Computed values

HSE run on Ga DB backed by three N atoms near the Al0.25Ga0.75N(0001)/Al2O3 interface, depth 0.8 Å in the Al0.25Ga0.75N, Ga-polar (0001) face against Al2O3, interface 1 (remark: one site in one model; this method failed its lab check on Si and SiC) finished: vertical level above valence band of Al0.25Ga0.75N (charge 0 to -1) = 4.29 eV, relaxation energy after the vertical transition (charge 0 to -1) = 0.87 eV, vertical level above valence band of Al0.25Ga0.75N (charge -1 to 0) = 2.24 eV, relaxation energy after the vertical transition (charge -1 to 0) = 1.18 eV, mass-weighted displacement ΔQ between the charge states (0/-1) = 3.3 amu^½ Å
HSE run on N vacancy near the interface of Si3N4 deposited on the polar faces of Al0.25Ga0.75N, depth 0.8 Å in Al0.25Ga0.75N, interface 2 = N-polar (000-1) Al0.25Ga0.75N meeting Si3N4, 3 Ga + 1 Si nearest neighbours (remark: one site in one model; this method missed its lab check) finished: vertical level above valence band of Al0.25Ga0.75N (charge +1 to 0) = 3.74 eV, relaxation energy after the vertical transition (charge +1 to 0) = 0.88 eV, vertical level above valence band of Al0.25Ga0.75N (charge 0 to +1) = 1.98 eV, relaxation energy after the vertical transition (charge 0 to +1) = 0.88 eV, mass-weighted displacement ΔQ between the charge states (+1/0) = 3.6 amu^½ Å